With GFN1-xTB (tight binding), we obtain for ordered Sn0.5Ge0.5 (Imm2) (+0.5% biaxial strain in the (001) plane) an energy relative to the unstrained cell of 0.372 meV/atom and a mean in-plane stress, positive in tension of 0.398 GPa.